Computed values

Formula, System, Theory, Remark, "Segregation energy at the most favorable site relative to the corresponding bulk NiAl site, negative if segregating [eV]"
tantalum replacing aluminum at a Σ5 (310)[001] symmetrical tilt boundary in CsCl-structured NiAl, 1.29 solute atoms per nm², DFT (PBEsol), not checked against measurements, -0.46